monoclinic ordered Sc$_{2}$Te$_{1.5}$Se$_{1.5}$ [C2, No. 5] | SevenNet-l3i5+D3(BJ) (machine-learned potential) | bulk modulus: 59 GPa
orthorhombic Cu$_{3}$PS$_{2}$Se$_{2}$ [Pmn2$_{1}$, No. 31], Sb at the Se position (Sb$_\text{Se}$) (site 1 of 2), site fraction 1/8 | GGA-PBEsol | substitution energy: 1.3 eV